Within DFT-r2SCAN, Sc4Se in Cmce is found to have a density of states within about 0.2 eV of the Fermi level of 1.195 states/eV per atom.
tetragonal C1 Co1 Er1 in P4_2/mmc, No. 131 (uniaxial strain ∥ [100]: +0.8%) was studied in DFT-r2SCAN (remark: doubtful: the cells may be in different spin or electronic states, so their differences needn't come from the stated change), where its density of states within about 0.2 eV of the Fermi level equals 0.584 states/eV per atom, its spin polarisation near the Fermi level equals -42.78 %, its largest spin moment on one atom equals 2.919 μB, its energy relative to the unstrained cell equals 12.88 meV/atom and its uniaxial stress, positive in tension equals 2.717 GPa.
Within MACE-MPA-0 (machine-learned potential), SbAuF6 in R-3 is found to have a lowest optical phonon at the zone centre (negative if imaginary) of 28.20 cm⁻¹.
triclinic C6 F8 O4 in P-1, No. 2 (uniaxial strain ∥ [100]: -1.5%) was studied in HSE06+D3, where its lattice constant a equals 4.415 Å, its lattice constant b equals 5.366 Å, its lattice constant c equals 9.924 Å, its density equals 2.158 g/cm³, its mean distance to the nearest neighbour equals 1.301 Å and its shortest distance from O to its first shell of neighbours equals 1.195 Å.
orthorhombic Al7 Co5 Cu2 in Cmmm, No. 65 was studied in BEEF-vdW (remark: doubtful: it includes the strain energy of another functional's geometry), where its formation energy equals -0.46 eV/atom.
Within DFT-r2SCAN, monoclinic Pd8 Sn3 in C2/m, No. 12 ([100] axis strained by +4.5%, remaining dimensions unchanged) (remark: doubtful) is found to have an energy relative to the unstrained cell of 19.55 meV/atom.
trigonal Ge1 Sc4 Se7 in P-3m1, No. 164 (uniaxial strain ∥ [11-20]: +1.5%) was studied in DFT-HSE06, where its computed smallest direct gap equals 1.889 eV.
Within DFT-PBEsol, cubic Ag1 Li2 Sc1 in Fm-3m, No. 225 is found to have a lowest optical phonon at the zone centre (negative if imaginary) of 115.0 cm⁻¹.
Within DFT-r2SCAN, rhombohedral Mn1 O3 Ti1 in R3c, No. 161 (P = 7.5 GPa) is found to have a change in volume of -3.772 %.
tetragonal Pd6 Si1 in P4/mmm, No. 123 was studied in DFT-PBEsol (remark: without LO-TO splitting), where its highest zone-center phonon frequency equals 367 cm-1.
tetragonal Ni5 Pt4 in I4/m, No. 87 was studied in EAM (force field), where its volume equals 12.4 Å³/atom.
Ta6CrOsRu4 in Immm (at 1.5 GPa) was studied in r2SCAN+SOC, where its density of states within about 0.4 eV of the Fermi level equals 0.811 states/eV per atom.